First-principles data

Compound, Symmetry, System, Method, Remark, Result
the reaction Al(C2H5)F2* → AlF2* + C2H5* on Al-terminated Ni2Al3(10-11), -, -, rev-vdW-DF2, this method puts whole depositions too far uphill, reaction energy (each species adsorbed separately) 0.27 eV
sphalerite (zinc sulphide), -, "lithium–vacancy complex (Li_Zn–V_Zn), minimum-energy geometry along the jump path", HSE06, the pair may not be bound; not checked against measurements, "relaxation volume (charge -3, Fermi level at the valence band top) -4.9 Å³; relaxation volume (charge -3, Fermi level at the conduction band bottom) -35.2 Å³"
oxidation of the Ge–Si bond in the SiGe cluster model Ge(SiH3)(OH)2-SiH3 by H2O2 in aqueous solution, -, "1 explicit waters beyond the reactants, c(etchant) = 1 mol/L, multistep oxidation", ωB97M-V/C-PCM//B3LYP-D4, this method missed its lab check; the change with temperature is unreliable; ωB97M-V's barriers for Ge and SiGe are far above those from measured etch rates, "log10 of the Eyring rate per bond in s⁻¹ (80 °C, 1 mol/L of etchant) -2.1"
Si(110) with a monolayer of H (one on each outermost Si atom), -, "etch step (*Si)(*SiH)2Si• + CH2F2(g) → (*Si)(*SiH)2SiF + CH2F(g) (the dangling bond taking F from CH2F2), computational cell spanning 1.25 nm² in the surface plane", rev-vdW-DF2//r2SCAN+rVV10, not checked against measurements, "adsorption energy before reaction (negative if bound) -0.14 eV; reaction energy (from the separated reactants to the separated products) -0.49 eV; reaction energy (from the separated reactants to the adsorbed products, before desorption) -0.60 eV; desorption energy of the gaseous product 0.11 eV"
Cu (copper), "Fm-3m, #225", "W-W pair (W on Cu's site), 2.48 Å pair in a 108-site cell, parent sites 2.53 Å apart, 4 host atoms common to both first shells", r²SCAN, -, magnetic moment of W 0.00 μB
gas-phase dissociative ionization e⁻ + P(NEt2)2(OH) → P(NEt2)2⁺ + OH + 2 e⁻, -, -, r2SCAN-D4//ωB97X-D3(BJ), not checked against measurements, thermochemical threshold energy at 0 K 9.23 eV
first transition state in the aqueous cleavage of the Si-O bond of SiF3-OHf(OH)3 (a cluster model of a silicate of Hf) by HF with H3O⁺, -, "3 further explicit waters, etchant at 1 mol/L, its parts already together, associative path; at this point: Si-F forms", ωB97M-V/SMD//B3LYP-D4, -, Si-O Wiberg bond order (bond to the leaving group) 0.83; intrinsic atomic orbital charge on the central Si 2.07 e; intrinsic atomic orbital charge on the leaving O -0.94 e; Si-F Wiberg bond order (forming bond) 0.15
the gas-phase ligand exchange Ir(EtCp)(cod) + AlH3 → IrH(cod) + AlH2(EtCp), -, "cod: 1,5-cyclooctadiene", PBE0-D3(BJ)//ωB97X-D3(BJ), not checked against measurements, reaction enthalpy at 298 K 142.0 kJ/mol
ZrSiO4 (zirconium orthosilicate), "I4_1/amd, #141", "aluminum atom occupying a silicon lattice site (Al_Si), charge 0, spin 1/2, about Cs symmetry, nucleus: O with 1 Al at 1.82 Å and 2 Zr at 2.22 to 2.36 Å, with the most spin", HSE06, "a lower, rearranged state exists", net p spin on the atom (in its PAW sphere) 0.675 electrons
gaseous NbHEt4, -, name: tetraethylhydridoniobium, binary-encounter-Bethe (BEB) theory on G0W0 levels//ωB97X-D3(BJ), not checked against measurements, total electron-impact ionization cross section at 10 eV 0.745 Å²; total electron-impact ionization cross section at 12 eV 2.40 Å²; total electron-impact ionization cross section at 15 eV 6.20 Å²; total electron-impact ionization cross section at 20 eV 13.7 Å²; total electron-impact ionization cross section at 30 eV 24.0 Å²; total electron-impact ionization cross section at 50 eV 31.4 Å²
α-Al2O3, R-3c, "La on Al's site next to La on Al's site, charge 0, atom: O with 2 Al at 1.79 to 1.92 Å and 2 La at 2.14 to 2.39 Å, 2.1 Å from the defect", r2SCAN ΔSCF, such values missed their lab check, core-level O 1s binding-energy shift (relative to the perfect crystal) -1.18 eV; initial-state part of the O 1s shift (relative to the perfect crystal) -0.78 eV; final-state (screening) part of the O 1s shift (relative to the perfect crystal) -0.40 eV
AlN (aluminum nitride), -, "scandium–vacancy complex (Sc_Al–V_Al), charge 0, spin 3/2, about Cs symmetry, nucleus: Al with 4 N at 1.87 to 1.89 Å, 1.87 Å from the atom with the most spin, mean of 2 alike, the higher in isotropic coupling's size of 2 such", DD-PBE0 on HSE06 geometries, -, net spin on the atom (in its Voronoi cell) -0.001 electrons
Ta (tantalum metal), "Im-3m, #229", "interstitial He at the ⟨100⟩ edge dislocation, ⟨100⟩(011) slip system, dislocation line along ⟨011⟩, one defect every 9.3 Å along the dislocation", PBEsol, the same calculation in r2SCAN missed its lab check, binding energy to the dislocation (positive if they attract) 1.51 eV
the reaction Si2Cl6* → SiCl2SiCl3* + Cl* on Si-terminated tetragonal MoSi2(112) precovered with 4.8 Br per nm², -, 1.24 nm² cell, rev-vdW-DF2, "the surface itself rearranges; the layer rearranges into a higher form than its reference, and a lower one may exist; the saddle is mainly another motion than the bond's breaking", Si-Cl distance in the transition state (breaking bond) 2.22 Å; magnitude of the transition state's imaginary frequency (rigid slab) 11 cm-1; net Bader charge on the adsorbate in the transition state -0.50 e; zero-point correction to the forward barrier -0.03 eV
amorphous In-Ga-O with In:Ga = 2:1, -, "O atom (bonded to 2 In and 1 Ga; 3.09 Å from the defect) at interstitial H (charge -1; as H on metal; nearest metals In at 1.8 Å, In at 2.3 Å, Ga at 2.5 Å, In at 3.2 Å and Ga at 3.5 Å)", r²SCAN, such values missed their lab check; a learned potential made the glass; usually not the lowest form at this charge, quadrupole coupling C_Q of ¹⁷O 4.84 MHz; field-gradient asymmetry η 0.56
O vacancy near the interface of HfO2/SiO2 on Si(001), -, "0.3 Å into the Si from interface 1, the upper (001) face of Si against SiO2, total charge 0, reaction: Si-Si + NH3 → Si-NH2 + H-Si", HISS, one path at one site in one model; the molecule starts bonded to another atom; not checked against measurements, forward barrier 4.09 eV; reaction energy (final less initial state) 2.56 eV
GaN capped with SiO2 on its polar surfaces, -, N atom (bonded to 1 Si at 1.83 Å and 3 Ga at 1.93 to 1.96 Å; 3.1 Å from the defect's centre; 0.7 Å into the GaN from the interface at the N face (000-1) of GaN) at an N dangling bond (backed by three Ga) with O in place of the N (charge 0; 1.1 Å into the GaN from the interface at the N face (000-1) of GaN) in a stack, HSE06 ΔSCF, atoms' shifts narrowly missed their lab check; one small model of the interface, core-level N 1s binding-energy shift (relative to the same atom without the defect) 0.10 eV
"Pca2_1 HfO2:(Al,Gd) with 6.25% Al and 6.25% Gd on the cation sublattice and 3.12% charge-compensating V_O on the O sublattice", -, "zero stress, one Hf28Al2Gd2O62 special quasirandom structure (SQS)", HSE06 on r2SCAN+rVV10 geometries, not checked against measurements; the polar phase is strongly distorted; 4f levels left out, computed band gap (counting any defect levels) 5.79 eV
monoclinic HfO2, P21/c, "Nb on Hf's site next to S on O's site, charge -1, spin 1, on the O site with 3 Hf at a mean 2.08 Å, about C1 symmetry, nucleus: Hf with 6 O at 2.03 to 2.26 Å and 1 S at 2.53 Å, 3.48 Å from the atom with the most spin", HSE06, -, net spin on the atom (in its Voronoi cell) 0.010 electrons; net s spin on the atom (in its PAW sphere) 0.001 electrons; net d spin on the atom (in its PAW sphere) 0.007 electrons
gaseous Fe(C5H7O3)3 (C5H7O3 has SMILES COC(=O)C=C(C)[O-]), -, "from the crystal with space group P-1, Z = 2 per primitive cell, hypothetical packing taken from the Al analogue", rev-vdW-DF2, -, dipole moment 2.51 D; lowest harmonic wavenumber 23 cm-1; mean Fe-O bond length 2.025 Å
WO3 (tungsten(VI) oxide), "P2_1/c, #14", beryllium atom occupying a tungsten lattice site (Be_W), r²SCAN, -, unpaired electrons (charge +2) 0.0; unpaired electrons (charge +1) 1; unpaired electrons (charge 0) 0.0; unpaired electrons (charge -4) 0.0
O dangling bond (backed by one Si) near the interface of amorphous SiO2 on monolayer MoS2, -, "1.6 Å into the amorphous SiO2 from interface 1, total charge 0, reaction: O-H + H′2 → O-H′ + HH′", r2SCAN+rVV10 + transition-state theory with a kT/h prefactor, one path at one site in one model; the same calculation in HSE06 missed its lab check, log10 of the zero-point-corrected forward rate per second (at 125 °C) -12.2; log10 of the zero-point-corrected forward rate per second (at 400 °C) -1.7; log10 of the zero-point-corrected reverse rate per second (at 125 °C) -12.3; log10 of the zero-point-corrected reverse rate per second (at 400 °C) -1.8
hexagonal La2O3, P-3m1, "Ge on La's site, net spin 1 μB at charge 0 and 0 μB at charge -1, in a metastable form at charge -1", HISS, one charge is never the lowest (negative U); the host also self-traps holes; such values missed their lab check, vertical emission energy if radiative (hole capture at charge -1) 1.61 eV; vertical photoionization energy (hole release from charge 0) 5.42 eV
amorphous In-Ga-Zn oxide (In:Ga:Zn = 4:1:1), -, "O atom (bonded to 2 In, 1 Ga and 1 Zn; 3.99 Å from the defect) at interstitial H (charge -1; as a hydroxyl; nearest metals Zn at 2.5 Å, In at 2.5 Å, In at 2.7 Å, In at 2.8 Å and In at 3.0 Å)", LAK on r2SCAN geometries, "such values missed their lab check; a learned potential made the glass; metals trap two of the electrons, and in HSE06 such forms are almost never as stable as charge +1; includes a lasting rearrangement of the glass", quadrupole coupling C_Q of ¹⁷O -2.19 MHz
one zirconium atom on free-standing monolayer 1H-MoTe2 with one molybdenum vacancy, -, -, RPBE on r2SCAN+rVV10 geometries, not checked against measurements; a trap on the path costs more to leave; leaving the opening costs more, barrier to pass through the sheet from where it lands 0.65 eV
WSi2, I4/mmm, "interstitial N, most stable site, N next to 2 Si and 2 W, N taken from NH3 with release of H2", PBEsol on rescaled r2SCAN geometries, not checked against measurements, solution energy (without zero-point energy) 3.94 eV; solution energy (with zero-point energy from r2SCAN) 3.55 eV
the reaction H2O2* → 2 OH* on Ir(111) precovered with 1.9 hfac per nm², -, "1.61 nm² cell, hfac: hexafluoroacetylacetonate", RPBE//rev-vdW-DF2, "not checked against measurements; an adsorbed state may be short-lived; the layer rearranges into a higher form than its reference, and a lower one may exist", reaction energy (each species adsorbed separately) -1.92 eV
pre-reaction complex of the gas-phase protolysis NbF5 + PH3 → Nb(PH2)F4 + HF, -, singlet spin state, ωB97X-D3(BJ), -, entropy at 298 K and 1 bar relative to the separated reactants -139.2 J/(mol K); total Hirshfeld charge on the first reactant's atoms -0.27 e
AuAl2 (purple gold), "Fm-3m, #225", "free-standing 1.49 nm diameter [110] nanowire, wire stoichiometry Al27Au14, 41 atoms in the 1D unit cell", RPBE on rescaled r2SCAN geometries, this method missed its lab check on elements' work functions; partly reconstructed from the ideal cut, work function 4.11 eV
Cu2O(111) slab with 2.4 HBr per nm² adsorbed on its originally bare surface, -, simulation cell with a 1.24 nm² cross-section parallel to the surface, r2SCAN+rVV10, "a rebuilt layer, which a real surface needn't reach", mean Bader charge (added Br bonded to 2 Cu) -0.42 e; mean Br-Cu bond length (added Br bonded to 2 Cu) 2.357 Å
gaseous YCl2(SMe), -, name: dichloro(methanethiolato)yttrium, binary-encounter-Bethe (BEB) theory on G0W0 levels//ωB97X-D3(BJ), not checked against measurements, total electron-impact ionization cross section at 70 eV 18.6 Å²; total electron-impact ionization cross section at 100 eV 17.6 Å²; total electron-impact ionization cross section at 200 eV 13.4 Å²; total electron-impact ionization cross section at 500 eV 7.64 Å²; total electron-impact ionization cross section at 1000 eV 4.57 Å²
gas-phase protolysis MoH2(EtCp)2 + CH3OH → MoH(CH3O)(EtCp)2 + H2, -, -, transition-state theory with Eckart tunneling on PW6B95-D3(BJ)//ωB97X-D3(BJ), the same calculation in ωB97M-V missed its lab check on rates, "log10 of the rate constant in cm³ molecule⁻¹ s⁻¹ (100 °C, high-pressure limit) -44.7; log10 of the rate constant in cm³ molecule⁻¹ s⁻¹ (200 °C, high-pressure limit) -38.4; log10 of the rate constant in cm³ molecule⁻¹ s⁻¹ (300 °C, high-pressure limit) -34.2; log10 of the rate constant in cm³ molecule⁻¹ s⁻¹ (400 °C, high-pressure limit) -31.3"